DFT results

rev-vdW-DF2//r2SCAN+rVV10 predicts that the etch step *TiI + *I → TiI2(g) (the Ti is an adatom, and takes I from the terrace) on Ti(0001) with 3.4 I per nm² on its terrace (1.19 nm² cell) (remark: not checked against measurements; its electronic state is in doubt; r2SCAN+rVV10's magnetism here may be an artefact; the saddle may be that of another motion) has an activation barrier of -0.06 eV.
rev-vdW-DF2//r2SCAN+rVV10 predicts that the etch step *Zn + *OH + HF(g) → *Zn-F + H2O(g) (HF turning OH into H2O) on hydroxylated wurtzite ZnO(10-10), with 3.0 terminal OH, 3.0 bridging OH and 3.0 H2O per nm² (1.34 nm² slab model) (remark: not checked against measurements) has an activation barrier (from the adsorbed state) of 0.19 eV, a transition-state energy (relative to the separated reactants) of -0.61 eV, a reverse barrier (from the adsorbed products) of 0.35 eV and an overall barrier (largest rise from any state to a later one, desorption included) of 0.67 eV.
HSE06-D3(BJ)//r2SCAN+rVV10 gives the reaction O-H* + Co(acac)2 → O-Co(acac)* + Hacac (first ligand exchange) on low-cristobalite SiO2(101) with 4.9 single silanol groups per square nanometre (lateral cell area of 1.63 nm²) (remark: r2SCAN+rVV10 missed its lab check on barriers) an activation barrier (from the adsorbed state) of 0.40 eV, a reverse barrier (from the adsorbed products) of 0.01 eV and an overall barrier (largest rise from any state to a later one, desorption included) of 1.49 eV.
RPBE//r2SCAN+rVV10 predicts that the reaction I* + H* → HI(g) (recombinative desorption) at neighbouring atoms of two dimers in one row (Ge-I and Ge-H) on otherwise H-covered Ge(001) with a (2×1) reconstruction (lateral cell area of 2.56 nm²) (remark: r2SCAN+rVV10 missed its lab check on barriers; no saddle was found) has an activation barrier of 1.89 eV.
rev-vdW-DF2//r2SCAN+rVV10 gives the etch step (*N)SiF3 + HF(g) + NH3(g) → *NH + NH3(g) + SiF4(g) (HF breaking the last Si-N back bond, with NH3 as the proton's relay; once the site has reacted with 2 HF) on amorphous Si3N4 surface terminated with 4.3 NH2 and 4.3 NH per nm² (initial coordination shell of the reacting Si: 3 F at 1.57, 1.58 and 1.59 Å plus 1 N at 1.68 Å, scissile bond 1.68 Å, supercell area 1.16 nm²) (remark: r2SCAN+rVV10 missed its lab check on barriers; a higher saddle may lie on the way; a lower path may exist; its edge-sharing tetrahedra may be unusually reactive; one patch of a glass that a learned potential made; one site of one small amorphous model; the reference surface relaxed to a lower form; the surface is metastable, as it has a lower form) an activation barrier (from the adsorbed state) of 2.36 eV, a transition-state energy (relative to the separated reactants) of 0.84 eV and a reverse barrier (from the adsorbed products) of 2.87 eV.
rev-vdW-DF2//r2SCAN+rVV10 gives the etch step (*NH)2(*O)SiF + HF(g) → (*NH)2SiF2 + *OH (HF breaking the Si-O back bond, with a neighbouring group of the surface as the proton's relay) on amorphous Si2N2O with 1.7 NH2, 3.4 OH and 3.4 NH per nm² (at the Si that starts bonded to F at 1.59, O at 1.64, N at 1.69 and N at 1.71 Å, whose 1.64 Å bond breaks, 1.18 nm² cell) (remark: r2SCAN+rVV10 missed its lab check on barriers; its edge-sharing tetrahedra may be unusually reactive; one patch of a glass that a learned potential made; one site of one small amorphous model; the surface is metastable, as it has a lower form) an activation barrier (from the adsorbed state) of 1.59 eV, a transition-state energy (relative to the separated reactants) of 0.67 eV, a reverse barrier of 1.30 eV and an overall barrier (largest rise from any state to a later one) of 1.59 eV.
ωB97M-V//r2SCAN+rVV10 predicts that the reaction O-H* + VOCl3 → O-VOCl2* + HCl (first ligand exchange) on hydroxylated alpha-Al2O3 (0001) surface with 15.3 bridging OH groups per square nanometre (lateral cell area of 1.37 nm²) (remark: r2SCAN+rVV10 missed its lab check on barriers; a higher saddle may lie on the way; the saddle covers only a later part of the step) has an activation barrier (from the start of the path) of 0.32 eV and a transition-state energy (relative to the separated reactants) of -0.54 eV.
RPBE//r2SCAN+rVV10 gives the reaction H2(g) + C2H5* → H* + C2H6(g) (exchange with a surface group; the molecule's H atom bonds to the surface group's C atom, and the rest of the molecule stays on the surface) at a surface Al atom on otherwise clean AlN(10-10) surface (neighbouring N site occupied by H, cell area 1.23 nm²) (remark: not checked against measurements) an activation barrier (from the adsorbed state) of 0.80 eV, a transition-state energy (relative to the separated reactants) of 0.74 eV and a reverse barrier (from the adsorbed products) of 1.20 eV.